Calculated properties

Formula, Symmetry, System, Theory, Remark, Work function [eV]
(101̄0) SrMgAu₂Ga₂ surface, "P3̄m1, no. 164", slab thickness = 3.9 Å, r²SCAN+SOC, -, 3.9
ordered Zr₀.₂₅Ti₀.₇₅Te₂, -, "neutral Zr-on-Ti antisite (Zr_Ti) in a sheet, supercell size: 36 atoms", HISS, doubtful: this k-mesh is coarse for a metal, 4.8
(110) BaPt₂Sb₂ surface, "C2/m, no. 12", slab thickness = 9.5 Å, DFT (LDA), -, 3.7
(110) Hf₃TaNi₂ surface, "Fmm2, no. 42", slab thickness = 8.8 Å, r²SCAN+rVV10, -, 4.0
(101̄0) SrMgAg₂In₂ surface, "P3̄m1, no. 164", slab thickness = 12.3 Å, WC, -, 3.9
(101̄0) Hf₂Co₃Ge surface, "P6₃/mmc, no. 194", slab thickness = 12.9 Å, DFT-PBEsol, -, 4.1
(100) La₂Ir₂Pt₂P₃ surface, "I4̄m2, no. 119", slab thickness = 4.1 Å, r²SCAN+SOC, -, 4.1
UFe2Si2, I4/mmm, "(100) surface, 7.8 Å film", vdW-DF-cx+SOC, doubtful, 4.5
(101̄0) SrRh₂Zn surface, "R3̄m, no. 166", slab thickness = 7.6 Å, DFT-r2SCAN, -, 3.7
(101̄1) Y₃Se₂ surface, "R3̄c, no. 167", slab thickness = 14.2 Å, HSEsol, -, 3.1
(101) TiRu₅Si₄ surface, "P4/mmm, no. 123", slab thickness = 5.8 Å, DFT-r2SCAN, -, 4.3
HfAuCuIn, -, "(110)-oriented film, thickness of about 9 Å, with substitution of the outermost Cu by Zn", DFT-r2SCAN, -, 4.4
HfZr₂S₆, -, "substitutional Ta impurity at the Hf site (Ta_Hf) in a sheet, 1 of 4 replaced", DFT (LDA), doubtful, 5.6
(100) Fe₂NiAs surface, "I4/mmm, no. 139", slab thickness = 5.2 Å, DFT-r2SCAN, -, 4.4
(100) ZrAu₂Al₂ surface, "P4/nmm, no. 129", slab thickness = 6.1 Å, DFT (LDA), -, 4.4
Ag7Cu, Cmmm, "(100) surface, 19.4 Å film", DFT-r2SCAN, -, 4.2
Zr2NbSi2, P4/mbm, "(101) surface, 11.4 Å film", DFT-r2SCAN, -, 3.6
(110) TaCo₄Al₅ surface, "P4/mmm, no. 123", slab thickness = 8.0 Å, vdW-DF-cx, -, 4.8
(100) PdAg₈ surface, "I4/mmm, no. 139", slab thickness = 8.6 Å, DFT-r2SCAN, -, 4.1
(110) AuIn₆Bi₂ surface, "P2/m, no. 10", slab thickness = 7.6 Å, MS1, -, 3.9
(101̄0) LaPd₂Ga surface, "R3̄m, no. 166", slab thickness = 7.6 Å, rev-vdW-DF2, -, 3.4
(100) TiVN surface, "P4/nmm, no. 129", slab thickness = 6.0 Å, DFT-PBEsol, -, 3.5
(010) Sr₃Au₂Ga₄ surface, "C2/m, no. 12", slab thickness = 6.7 Å, DFT-PBEsol, -, 3.3
Y2Pd6B, R-3m, "(0001) surface, 9.3 Å film", DFT-PBEsol, -, 4.4